When cubic CaSiO3 perovskite (Pm-3m) (-1.5% biaxial strain in the (001) plane) is calculated with WC, the conduction-band effective mass is 0.51 mₑ. When Ge$_{4}$RuP$_{4}$ (No. 1) (-1.5% strain applied along the [100] axis) is calculated with DFT-PBEsol, the conduction-band effective mass is 0.22 mₑ. When titania(B) (No. 12) ([001], [010] shear strain component = +2.25%) is calculated with GFN1-xTB (tight binding) (remark: doubtful), the conduction-band effective mass is 2.44 mₑ. Experimentally, unstrained TiO2 (anatase, I41/amd) has an electron mass of 1 m_e (smallest effective mass, slightly oxygen-deficient). We ran SCAN on lanthanum zirconium oxide pyrochlore (ε$_{biax}$ = +1% in the (001) plane) and found that its conduction-band effective mass is 1.03 mₑ. When CuAgZnBr$_{4}$ (No. 1) (P1 ordering, 67% unlike pairs) is calculated with DFT-PBEsol, the conduction-band effective mass is 0.23 mₑ. We ran mBJ on ordered Sr$_{0.5}$Ca$_{0.5}$O$_{2}$ (No. 5) and found that its conduction-band effective mass is 1.32 mₑ. We ran DFT-r2SCAN on SrPbW$_{2}$Se$_{8}$ (No. 82) (remark: doubtful: two programs disagree under PBEsol) and found that its conduction-band effective mass is 1.59 mₑ. When Cs$_{3}$BiO$_{4}$ (No. 44) is calculated with DFT-PBEsol, the conduction-band effective mass is 0.55 mₑ. When wurtzite gallium(III) phosphide ([1$\bar{1}$00], [0001] shear strain component = +4.5%) is calculated with GLLB-SC (remark: doubtful), the conduction-band effective mass is 0.31 mₑ. Experiment gives GaP (F-43m) an electron mass of 0.25 m_e (n-type, cyclotron mass, B along [100], pulsed-field cyclotron resonance). We ran PBEsol+D3 on C$_{9}$H$_{5}$N (No. 2) (at 1 GPa) (remark: doubtful) and found that its conduction-band effective mass is 2.51 mₑ. We ran rev-vdW-DF2 on ordered Sb$_{2}$S$_{1.5}$Te$_{1.5}$ (No. 8) and found that its conduction-band effective mass is 0.28 mₑ. We ran mTASK on Zr$_{2}$SOH$_{2}$Br$_{2}$ (No. 6) and found that its conduction-band effective mass is 1.94 mₑ. We ran vdW-DF3-opt1 on SrNb2O6 (P-31m) (remark: doubtful) and found that its conduction-band effective mass is 1.56 mₑ. When C$_{32}$H$_{34}$N$_{2}$O$_{2}$S$_{2}$ (No. 2) is calculated with PBEsol+D3(BJ) (remark: doubtful: the cell isn't fully relaxed), the conduction-band effective mass is 2.40 mₑ. When BAl$_{2}$P$_{2}$As (No. 156) is calculated with r2SCAN-L, the conduction-band effective mass is 0.18 mₑ. We ran LAK on Cd4SnSiO8 (P2/m) (at 4.5 GPa) and found that its conduction-band effective mass is 0.21 mₑ. When CuV2O6 (P-1) (-2% uniaxial strain along [001]) is calculated with DFT-PBEsol (remark: doubtful), the conduction-band effective mass is 3.09 mₑ. When Ga$_{4}$Al$_{3}$Sb$_{3}$As$_{4}$ (No. 44) is calculated with BLYP+D3(BJ), the conduction-band effective mass is 0.04 mₑ. We ran DFT-r2SCAN on sulfur(IV) oxide (SO$_{2}$) (No. 41) (at 3 GPa) and found that its conduction-band effective mass is 1.97 mₑ. We ran DFT-r2SCAN on HfZrPdS$_{6}$ (No. 1) and found that its conduction-band effective mass is 0.63 mₑ. We ran DFT-PBEsol on Cs$_{2}$TlRhCl$_{6}$ (No. 225) and found that its conduction-band effective mass is 0.40 mₑ. We ran DFT-r2SCAN on Na$_{2}$SnI$_{4}$ (No. 65) and found that its conduction-band effective mass is 0.48 mₑ. When C$_{8}$H$_{9}$NOS (No. 2) (at 4.5 GPa) is calculated with HISS (remark: doubtful), the conduction-band effective mass is 2.10 mₑ. When C9H4ClN3S2 (P21/c) is calculated with mTASK, the conduction-band effective mass is 6.54 mₑ. When Mg$_{3}$FeO$_{4}$ (No. 65) is calculated with N12-SX (remark: not the ground state; doubtful), the conduction-band effective mass is 3.71 mₑ. We ran optB88-vdW on C$_{8}$H$_{6}$N$_{2}$S$_{6}$ (No. 14) (at 1.5 GPa) and found that its conduction-band effective mass is 0.51 mₑ. When ZrMoWO$_{8}$ (No. 8) (-1.5% strain applied along the [010] axis) is calculated with GLLB-SC, the conduction-band effective mass is 1.28 mₑ. When C$_{9}$H$_{6}$FNO$_{3}$Se (No. 2) is calculated with r2SCAN+D3(BJ)-ATM (remark: doubtful), the conduction-band effective mass is 3.11 mₑ. When hexaiodobenzene (periodobenzene) is calculated with r2SCAN+D3(BJ)-ATM, the conduction-band effective mass is 0.64 mₑ. We ran LAK on TiGeO$_{4}$ (No. 8) (remark: doubtful) and found that its conduction-band effective mass is 4.20 mₑ. When KLi$_{2}$LaBi$_{2}$ (No. 164) is calculated with WC, the conduction-band effective mass is 0.61 mₑ. When trisodium hexafluoroaluminate (Na$_{3}$AlF$_{6}$) (No. 139) is calculated with DFT-PBEsol, the conduction-band effective mass is 0.61 mₑ.